{"formula": "orthorhombic VRhSi", "sg": "Pnma", "xc": "r2SCAN meta-GGA", "electrons per atom (filled shells, V 3d)": 3.9, "band centre from the Fermi level (filled shells, V 3d) [eV]": -1.59, "electrons per atom (filled shells, Rh 4d)": 8.4, "band centre from the Fermi level (filled shells, Rh 4d) [eV]": -3.38, "electrons per atom (filled shells, Si 3p)": 2.9, "band centre from the Fermi level (filled shells, Si 3p) [eV]": -3.89}
{"formula": "C15H18FeLiN", "sg": "P-1", "xc": "r2SCAN+rVV10", "field gradient Vzz (Li) [×10²¹ V/m²]": 0.32, "field gradient's asymmetry (Li)": 0.49, "quadrupole coupling size (Li) [MHz]": 0.311, "highest NQR line (Li) [MHz]": 0.162, "field gradient Vzz (Fe) [×10²¹ V/m²]": 10.9, "field gradient's asymmetry (Fe)": 0.25}
{"formula": "Li4MnVW2O12", "sg": "P1", "xc": "r2SCAN+U", "hole mass (at 4° from [110]) [m_e]": 11, "hole mass (at 8° from [1−10]) [m_e]": 13}
{"formula": "Sc5PdZn4", "sg": "P4/mmm", "xc": "r2SCAN meta-GGA", "colour CIELAB (L*)": 74, "colour CIELAB (a*)": 1, "colour CIELAB (b*)": 4, "colour CIELAB (C*)": 4}
{"formula": "monoclinic Y₆GeC₂Se₃", "sg": "C2/m", "xc": "r2SCAN meta-GGA", "permittivity at 633 nm (ε1)": 7.5, "permittivity at 633 nm (ε2)": 8.6}
{"formula": "monoclinic SnGe(PO₄)₂", "sg": "C2/m", "xc": "r2SCAN meta-GGA", "bulk over shear modulus": 1.63, "longitudinal sound speed [km/s]": 6.08, "transverse sound speed [km/s]": 3.53, "mean sound speed [km/s]": 3.92, "Debye temperature [K]": 507, "minimum lattice thermal conductivity [W/(m K)]": 1.4}
{"formula": "trigonal RbTlThBr₆", "sg": "P-31c", "xc": "r2SCAN+rVV10", "electron density of states mass [m_e]": 6.6, "effective density of conduction states at 300 K [per cm³]": 4.3e+20, "distance to the next conduction band [eV]": 0.00, "hole mass [m_e]": 0.98, "hole density of states mass [m_e]": 0.92, "effective density of valence states at 300 K [per cm³]": 2.2e+19}
{"formula": "orthorhombic Ca₂BN₂H", "sg": "Pnma", "xc": "r2SCAN shifted to the HSE06 gap", "refractive index at 589 nm (along a)": 1.99, "refractive index at 589 nm (along b)": 1.90, "refractive index at 589 nm (along c)": 2.12}
{"formula": "orthorhombic C₁₅H₁₃Cl₄N₃Zn", "sg": "Imm2", "xc": "r2SCAN+rVV10", "mean electron mass [m_e]": 1.40}
{"formula": "orthorhombic Li₃Au₅", "sg": "Cmmm", "xc": "r2SCAN meta-GGA", "colour CIELAB (L*)": 87, "colour CIELAB (a*)": 3, "colour CIELAB (b*)": 10, "colour CIELAB (C*)": 11}
{"formula": "trigonal Ba₃Bi₂ScO₉", "sg": "P-3m1", "xc": "r2SCAN meta-GGA", "states at Fermi level with spin-orbit coupling [per eV per atom]": 0.14}
{"formula": "orthorhombic SrPb", "sg": "Cmcm", "xc": "r2SCAN meta-GGA", "interband ε2 (0.5 eV)": 6.8, "interband ε2 (0.75 eV)": 4.8, "interband ε2 (1 eV)": 5.0, "interband ε2 (1.25 eV)": 6.4, "interband ε2 (1.5 eV)": 9.0, "interband ε2 (2 eV)": 23}